DFT results

| Formula | Symmetry | Functional | Mean distance from Ge to its 3 nearest neighbours [Å] |
|---|---|---|---|
| Ni2Hf3Ge4 | C2/m | r2SCAN | 2.426 |
| Zn6Sc4SiGe | Fmm2 | r2SCAN | 2.474 |